amorphous In-Zn-O with In:Zn = 1:1, Zn atom (bonded to 4 O; 3.40 Å from the defect) at interstitial H (charge -1; as H on metal; nearest metals Zn at 1.7 Å, In at 1.8 Å, Zn at 2.7 Å, Zn at 2.8 Å and Zn at 2.8 Å) / LAK on r2SCAN geometries (remark: such values missed their lab check; a learned potential made the glass; usually not the lowest form at this charge) / ⁶⁷Zn quadrupole coupling C_Q (eQV_zz/h): 20.2 MHz
a-In–Ga–Zn–O with cation ratio In:Ga:Zn = 1:3:6, Ga atom (bonded to 4 O at 1.82 to 1.88 Å), quenched, defect-free, sample ID 1 / r2SCAN with semicore states (remark: such values missed their lab check; a learned potential made the glass) / ⁷¹Ga C_Q: -12.4 MHz
Ge in place of one Nb atom 3.3 Å below the Si-terminated NbSi2(10-12) surface / rev-vdW-DF2 (remark: metastable, as a structure with a displaced host atom lies lower) / Ge height above the topmost atoms of the clean surface: -3.17 Å / off-centre displacement of the germanium atom: 0.66 Å / Ge–Si nearest-neighbour distance: 2.50 Å / Ge–Nb nearest-neighbour distance: 2.83 Å / q_Bader(Ge): -0.22 e / largest host-lattice atomic displacement u_max: 0.34 Å
germanium (100) surface, 2×1 dimer reconstruction, with one hydrogen atom on each dimer atom, reaction Ge-H* + GeCl4 → Ge-GeCl3* + HCl, slab cell with a surface area of 1.28 nm² / r2SCAN+rVV10 (remark: not checked against measurements) / reaction energy from the separated reactants to the separated products: -0.45 eV